First-principles data

SrPdSb (#194) by PET-OMat-S (machine-learned potential) -> modulus of rigidity (Hill average) 17.73 GPa, VRH-averaged elastic modulus E 47.95 GPa, elastic stiffness constant C11 105.2 GPa, elastic stiffness constant C12 76.10 GPa, elastic stiffness constant C13 34.80 GPa, elastic stiffness constant C33 50.31 GPa
Ga4Te2SeS (#6) by PET-MAD-S 1.6+D3(BJ) (machine-learned potential) -> modulus of rigidity (Hill average) 14.61 GPa, VRH-averaged elastic modulus E 37.57 GPa, highest zone-center phonon frequency of the computed cell 322.8 1/cm, ΔH_mix relative to Ga2TeS (P2/m) and Ga2TeSe (P2/m) 3.947 meV per atom, Hill-averaged Poisson ratio 0.286
FePt4 (#87) by MEAM (force field) -> modulus of rigidity (Hill average) 70.80 GPa, VRH-averaged elastic modulus E 195.3 GPa, elastic stiffness constant C11 348.9 GPa, elastic stiffness constant C12 217.8 GPa, elastic stiffness constant C13 240.8 GPa, elastic stiffness constant C33 326.2 GPa
Pd3Pt9Al4 (#38) by PET-OMat-S (machine-learned potential) -> modulus of rigidity (Hill average) 67.99 GPa, VRH-averaged elastic modulus E 182.9 GPa, highest zone-center phonon frequency of the computed cell 302.5 1/cm, ΔH_mix relative to Pt3Al (P4/mbm) and Pd3Al (P4/mbm) -4.814 meV per atom, Hill-averaged Poisson ratio 0.345, isotropic aggregate VP 4.360 km/s
SrAgCuGe2 (#119) by MACE-MPA-0 (machine-learned potential) -> modulus of rigidity (Hill average) 26.20 GPa, VRH-averaged elastic modulus E 68.81 GPa, elastic stiffness constant C11 105.4 GPa, elastic stiffness constant C12 25.64 GPa, elastic stiffness constant C13 50.29 GPa, elastic stiffness constant C33 90.12 GPa
TiPt3Si6 (#156) by MACE-MPA-0 (machine-learned potential) -> modulus of rigidity (Hill average) 38.64 GPa, VRH-averaged elastic modulus E 106.0 GPa, elastic stiffness constant C11 160.9 GPa, elastic stiffness constant C12 117.0 GPa, elastic stiffness constant C13 101.9 GPa, elastic stiffness constant C33 303.5 GPa
SrPd2Sb (#62) by PET-MAD-S 1.6 (machine-learned potential) -> modulus of rigidity (Hill average) 26.24 GPa, VRH-averaged elastic modulus E 71.17 GPa, Hill-averaged Poisson ratio 0.356, isotropic aggregate VP 3.880 km/s, transverse sound velocity vt of the polycrystalline aggregate 1.835 km/s, elastic Debye temperature θD 217.8 K
Rb3KGa4H4 (#6) by SevenNet-l3i5+D3(BJ) (machine-learned potential) -> modulus of rigidity (Hill average) 11.43 GPa, VRH-averaged elastic modulus E 30.52 GPa, highest zone-center phonon frequency of the computed cell 1488 1/cm, ΔH_mix relative to KGaH (R-3m) and RbGaH (R-3m) 0.733 meV per atom, Hill-averaged Poisson ratio 0.335, isotropic aggregate VP 3.608 km/s